Computed values

Calculations on WMoSe4 (P-3m1, no. 164) (under biaxial strain of +4.5% in the (0001) plane, other dimensions fixed) with PET-OMAD-S+D3(BJ) (machine-learned potential) yield an energy relative to the unstrained cell of 56.29 meV/atom and a mean in-plane stress, positive in tension of 9.731 GPa.
Calculations on wurtzite GaN (P63mc) (+3% biaxial strain in the (11-20) plane, other dimensions held) with GGA-PBEsol yield an energy relative to the unstrained cell of 27.34 meV/atom and a mean in-plane stress, positive in tension of 11.84 GPa.
With SevenNet-0 (machine-learned potential), we obtain for monoclinic ZrO2 (P21/c) (+2% uniaxial strain along [001]) an energy relative to the unstrained cell of 2.521 meV/atom and a uniaxial stress, positive in tension of 3.396 GPa.
With EAM (force field), we obtain for Fe2PtNi (Cmmm, no. 65) ((010) in-plane biaxial strain of -1%) an energy relative to the unstrained cell of 0.869 meV/atom and a mean in-plane stress, positive in tension of -1.229 GPa.
Calculations on aluminium arsenide (under biaxial strain of +2.25% in the (001) plane, other dimensions fixed) with PET-OMat-S (machine-learned potential) yield an energy relative to the unstrained cell of 10.74 meV/atom and a mean in-plane stress, positive in tension of 3.122 GPa.
With GGA-PBE, we obtain for Si4Ge3C (P-43m, no. 215) (under biaxial strain of +3% in the (001) plane, other dimensions fixed) (remark: doubtful: it includes the strain energy of another functional's geometry) an energy relative to the unstrained cell of -6.700 meV/atom.
Calculations on In3GaTeSe3 (P3m1, no. 156) ((0001) in-plane biaxial strain of +1.2%) with PBE+D3(BJ) yield an energy relative to the unstrained cell of 1.929 meV/atom and a mean in-plane stress, positive in tension of 0.865 GPa.
With GGA-PBE, we obtain for Al5PAs4 (R3m, no. 160) (under biaxial strain of +3% in the (0001) plane, other dimensions fixed) an energy relative to the unstrained cell of 20.89 meV/atom and a mean in-plane stress, positive in tension of 4.588 GPa.
Calculations on TaSiC2 (P3m1, no. 156) (under biaxial strain of +2.4% in the (0001) plane, other dimensions fixed) with PET-OMat-S (machine-learned potential) yield an energy relative to the unstrained cell of 17.72 meV/atom and a mean in-plane stress, positive in tension of 9.217 GPa.
Calculations on InSbSe2Te (R3m, no. 160) (under biaxial strain of +2% in the (0001) plane, other dimensions fixed) with PBEsol+D3(BJ) yield an energy relative to the unstrained cell of 7.230 meV/atom and a mean in-plane stress, positive in tension of 2.370 GPa.
With GGA-PBE, we obtain for Ga2CS (P3m1, no. 156) ((0001) in-plane biaxial strain of +2%) an energy relative to the unstrained cell of 9.465 meV/atom and a mean in-plane stress, positive in tension of 4.529 GPa.
Calculations on Ni4B3 (C2/c, no. 15) ((100) in-plane biaxial strain of -2%) with CHGNet 0.3.0 (machine-learned potential) yield an energy relative to the unstrained cell of 2.823 meV/atom and a mean in-plane stress, positive in tension of -3.134 GPa.
With MACE-MPA-0+D3(BJ) (machine-learned potential), we obtain for huanzalaite (magnesium wolframate) ((010) in-plane biaxial strain of -1%) an energy relative to the unstrained cell of 1.789 meV/atom and a mean in-plane stress, positive in tension of -2.574 GPa.
Calculations on YSi2NbO8 (I-4, no. 82) ((100) in-plane biaxial strain of -0.75%) with SevenNet-0+D3(BJ) (machine-learned potential) yield an energy relative to the unstrained cell of 1.080 meV/atom and a mean in-plane stress, positive in tension of -2.313 GPa.
Calculations on Cu2WS2Se2 (P2, no. 3) (+4.5% strain along [010], no Poisson relaxation) with rev-vdW-DF2 yield an energy relative to the unstrained cell of 11.12 meV/atom.
With GGA-PBEsol, we obtain for Mo3TlTe3 (P63/m, no. 176) (uniaxial strain ∥ [11-20]: -0.75%) an energy relative to the unstrained cell of 0.208 meV/atom and a uniaxial stress, positive in tension of -0.290 GPa.
With PET-MAD-S 1.6 (machine-learned potential), we obtain for MoWO6 (P4mm, no. 99) (uniaxial strain ∥ [100]: +1.5%) an energy relative to the unstrained cell of 1.991 meV/atom and a uniaxial stress, positive in tension of 3.050 GPa.
Calculations on InAlPSb (R3m, no. 160) ((0001) in-plane biaxial strain of -1.2%) with PET-OMat-S (machine-learned potential) yield an energy relative to the unstrained cell of 2.198 meV/atom and a mean in-plane stress, positive in tension of -1.065 GPa.
With MACE-MPA-0 (machine-learned potential), we obtain for LiAuSb (P4/nmm, no. 129) ((100) in-plane biaxial strain of -2%) an energy relative to the unstrained cell of 4.049 meV/atom and a mean in-plane stress, positive in tension of -1.465 GPa.
Calculations on cubic perovskite barium zirconium oxide (+2.25% strain along [001], no Poisson relaxation) with rigid-ion Morse (force field) yield an energy relative to the unstrained cell of 7.965 meV/atom and a uniaxial stress, positive in tension of 7.315 GPa.
Calculations on SnSiGe2 (P3m1) (+1% biaxial strain in the (0001) plane) with GFN1-xTB (tight binding) yield an energy relative to the unstrained cell of 1.866 meV/atom and a mean in-plane stress, positive in tension of 1.187 GPa.
With PET-OMat-S+D3(BJ) (machine-learned potential), we obtain for TaMo3S5Se3 (P3m1, no. 156) ((0001) in-plane biaxial strain of +2%) an energy relative to the unstrained cell of 11.15 meV/atom and a mean in-plane stress, positive in tension of 4.728 GPa.
Calculations on SnGeSi14 (P-42m, no. 111) (uniaxial strain ∥ [001]: +4.5%) with GGA-PBEsol yield an energy relative to the unstrained cell of 15.01 meV/atom and a uniaxial stress, positive in tension of 5.281 GPa.
With MACE-MPA-0 (machine-learned potential), we obtain for Fe2Pt3Co3 (P4mm, no. 99) ((001) in-plane biaxial strain of +0.8%) an energy relative to the unstrained cell of 1.279 meV/atom and a mean in-plane stress, positive in tension of 1.873 GPa.
With SevenNet-l3i5 (machine-learned potential), we obtain for Ti2NbMoN4 (P3m1, no. 156) (uniaxial strain ∥ [1-100]: -0.5%) an energy relative to the unstrained cell of 0.290 meV/atom and a uniaxial stress, positive in tension of -1.785 GPa.
Calculations on a two-dimensional structure of gallium monotelluride (biaxially strained in plane by +1.2%) with DFT-LDA yield an energy relative to the unstrained cell of 2.297 meV/atom and a mean in-plane stress, positive in tension of 0.928 N/m.
Calculations on SnSi4C5 (P3m1) (+1.5% biaxial strain in the (0001) plane) with GFN1-xTB (tight binding) yield an energy relative to the unstrained cell of 7.782 meV/atom and a mean in-plane stress, positive in tension of 6.964 GPa.
With PET-OMAD-S (machine-learned potential), we obtain for half-Heusler YNiBi ((001) in-plane biaxial strain of +1.5%) an energy relative to the unstrained cell of 5.857 meV/atom and a mean in-plane stress, positive in tension of 2.780 GPa.
Calculations on SrCu2As2 (P-3m1, no. 164) ((0001) in-plane biaxial strain of +1.2%) with CHGNet 0.3.0 (machine-learned potential) yield an energy relative to the unstrained cell of 0.784 meV/atom and a mean in-plane stress, positive in tension of 0.489 GPa.
With GGA-PBE, we obtain for ZnHgSeTe (Pmm2, no. 25) ((100) in-plane biaxial strain of +0.5%) an energy relative to the unstrained cell of 0.330 meV/atom and a mean in-plane stress, positive in tension of 0.394 GPa.
With EAM (force field), we obtain for α-Ti (P63/mmc) (+0.75% uniaxial strain along [0001]) an energy relative to the unstrained cell of 0.425 meV/atom and a uniaxial stress, positive in tension of 1.011 GPa.
Calculations on SnGe (F222) (-3.6% biaxial strain in the (100) plane) with PET-MAD-S 1.6 (machine-learned potential) yield an energy relative to the unstrained cell of 22.40 meV/atom and a mean in-plane stress, positive in tension of -4.374 GPa.